Compound  Space group  Case  Method  Remark  Result
Ba4In2O  I41/amd  Zn atom occupying an In lattice site, substitution level 1/8  PBEsol  -  substitutional energy 1.1 eV
Ta3W4Mo  R3  -  HSE06  -  electronic DOS in a window of about ±0.4 eV centered on the Fermi energy 0.608 states/eV per atom
SiGe  P63mc  neutral Si vacancy (site 2 of 3), 36-atom cell, Ge-rich  MACE-MPA-0 (machine-learned potential)  -  formation enthalpy 2.7 eV
CaInB2O6  R-3  Si atom occupying a B lattice site, substitution level 1/8  PBEsol  -  substitutional energy -1.9 eV
(110) La2AsTe surface  P4/mmm  12.5 Å thick  HSE06  doubtful: it includes the strain energy of another functional's geometry  surface energy σ 0.4 J/m²
Ca2PdAu  Fm-3m  (110) surface, 7.5 Å film  HISS+SOC  doubtful: it includes the strain energy of another functional's geometry  surface energy σ 0.7 J/m²
V2AuS4  Imm2  -  PET-OMAD-S (machine-learned potential)  without LO-TO splitting  top zone-centre optical mode 511 cm-1
(110) Ag7Cu3 surface  P4mm  8.0 Å thick  optPBE-vdW  doubtful  electronic DOS in a window of about ±0.2 eV centered on the Fermi energy 0.245 states/eV per atom